Computed values

According to r²SCAN, trigonal CaPb2F6 (space group P-3, trigonal) has a volume per atom of 14.9 Å³ per atom. According to r²SCAN, hexagonal Lu3NS3 (space group P63/m, hexagonal) has a volume per atom of 22.0 Å³ per atom. At the r²SCAN level, Ca2Cu6P5 (space group I4/mmm) (no spin) shows a volume per atom of 15.0 Å³ per atom. At the HSEsol level, cubic Cs3SbS3 (space group P213, cubic) shows a volume per atom of 38.0 Å³ per atom.